Computed values

compound, space group, theory, remark, energy of mixing from InAlO3 and YAlO3 in the R32 structure [meV/atom]
YInAl2O6, R3, r2SCAN meta-GGA, doubtful: it includes the strain energy of another functional's geometry, -8.614